First-principles data

Crystal & Space group & System & Method & Result \\
\hline
Fe2Si2Tm & I4/mmm & - & HSE12 & computed band gap 0.0 eV \\
AgIrRu6 & P4/mmm & platinum replacing silver (Pt_Ag), 1/4 substitution & HSE06 hybrid DFT & density of states within about 0.4 eV of the Fermi level 0.836 states/eV per atom \\